DFT results

LiMnCrS3 (No. 161) / hybrid DFT (HSE06) / calculated bandgap energy 1.0 eV
AlTiS3 (No. 12) / r2SCAN+rVV10 / mass per unit volume 3.14 g/cm³ / ΔE vs. competing phases 21 meV atom⁻¹ / cohesive energy Ec 5.02 eV atom⁻¹ / Fermi-level density of states 0.07 per eV per atom
BaNiTe3 (Pm-3m) / DFT (r2SCAN) (remark: the magnetic order is undecided) / maximum local moment m_max 0.20 μB / magnetization 0.00 T / magnitude of the spin polarization at the Fermi level 0.00 % / E(lowest non-FM order) − E(FM) 0.0 meV per magnetic atom
AgCo2O4 (No. 12) / r2SCAN+U / maximum local moment m_max 0.56 μB / magnetization 0.17 T / magnitude of the spin polarization at the Fermi level 88 % / E(lowest non-FM order) − E(FM) 4 meV per magnetic atom
InNbRuS5 (No. 6) / r2SCAN+rVV10 / E_f -0.9 eV atom⁻¹
Mg2(SO4)S (No. 33) / DFT (r2SCAN) / net magnetic moment μ 0.0 μB/atom
TiCF7 (I4/mmm) / r2SCAN+U+rVV10 / V/N 12 Å3/atom
Sr2ZnSiS5 (P21) / DFT (r2SCAN) / E_f -1.5 eV atom⁻¹
CuFe(BO3)2 (R-3) / r2SCANh / calculated Eg (direct) 1.85 eV / mass per unit volume 4.57 g/cm³ / ΔE vs. competing phases 87 meV atom⁻¹
BTe (P-3) / r2SCAN+rVV10 / mass per unit volume 5.39 g/cm³ / cohesive energy Ec 4.31 eV atom⁻¹
Nb15Al3Sn2 (No. 10) / DFT (r2SCAN) / V/N 18 Å3/atom
MnO (P-6m2), (0001) surface / r2SCAN+U / surface energy 0.0 J m-2
Zr3CO4 (No. 62) / r2SCAN+rVV10 / net magnetic moment μ 0.0 μB/atom
NiSnTe3 (No. 11) / r2SCAN+rVV10 / net magnetic moment μ 0.0 μB/atom
IrV2O5 (No. 9) / r2SCAN+U / E_f -1.9 eV atom⁻¹
Sn5Te4 (No. 87) / r2SCAN+rVV10 / net magnetic moment μ 0.0 μB/atom
BiCrBPTe6 (No. 2) / r2SCAN+rVV10 / E_f -0.2 eV atom⁻¹
InRhTiO5 (No. 2) / r2SCAN+U / net magnetic moment μ 0.0 μB/atom
MnAu2Sn3 (No. 20) / DFT (r2SCAN) / net magnetic moment μ 0.7 μB/atom
TaRhCu (No. 62), (013) surface plane / DFT (r2SCAN) / surface energy 2.6 J m-2
FeInSe3 (No. 156) / r2SCAN+rVV10 / mass per unit volume 5.46 g/cm³ / cohesive energy Ec 3.60 eV atom⁻¹
Ge3MoO6 (Ia-3) / r2SCAN+U / V/N 13 Å3/atom
Rb3AsTeSeS2 (P21/c), start: r²SCAN / GW (G0W0@r2SCAN) / calculated bandgap energy 3.6 eV
CuMnS4 (No. 14), (021) surface plane / DFT (r2SCAN) / surface energy 0.5 J m-2